PBEsol run on trigonal GaNiTlF₆ (space group P312), (11-20) facet, 5.2 Å film finished: electron affinity = 4.6 eV
MVS run on tetragonal LiO₂Cl (space group P4₂/ncm), two-dimensional crystal, 2 layers finished: electron affinity = 1.7 eV
PBEsol+D3 run on orthorhombic ordered Rb₀.₅Li₀.₅Br (space group Immm), (100) facet, 6.4 Å film finished: electron affinity = 2.0 eV
r²SCAN run on rhombohedral TlAcSe₂ (space group R-3m), (11-20) facet, 6.8 Å film finished: electron affinity = 2.8 eV
r²SCAN run on orthorhombic ZrSSe (space group Pnma), (010) facet, 3.8 Å film finished: electron affinity = 4.5 eV
HSE06 run on YZnPS, sheet finished: electron affinity = 4.8 eV
r2SCAN+D3(BJ) run on triclinic CuAsO₂ (space group P-1), two-dimensional crystal, 3 layers finished: electron affinity = 3.0 eV
r²SCAN run on tetragonal zinc oxide (space group I4cm), (110) facet, 4.5 Å film finished: electron affinity = 4.2 eV; vs lab value: ZnO (P63mc): electron affinity = 4.35 eV (approximate)